Computed values

PW91 gives TaNbC2 (space group R-3m) (+2.25% uniaxial strain along [0001], other dimensions held) a calculated energy band gap of 0.00 eV.
DFT-PBE predicts that Fe3O5 (space group Amm2) has a calculated energy band gap of 0.00 eV.